When CuF2·2H2O [C2/m] is calculated with r²SCAN+U+rVV10, the critical temperature for antiferromagnetic order is 15 K, the magnetic transition temperature (MFA) is 27 K, the Θ_CW is -27 K, the spin wave (SW) bandwidth W_SW is 14 meV, the fastest spin-wave speed is 8.1 km/s and the min. magnon speed is 0.61 km/s. Experimentally, it has a Néel temperature of 10.9 K and a Curie-Weiss temperature of -37 K.